Calculated properties

an O vacancy with added 2 H near the interface of Si4O5N2 on Si(001), 1.5 Å into the amorphous Si4O5N2 from interface 1 | r2SCAN (remark: one site in one model; not checked against measurements) | ΔE<sub>pass</sub> (molecular H<sub>2</sub> reference, E<sub>F</sub> at Si midgap, negative if exothermic): -0.16 eV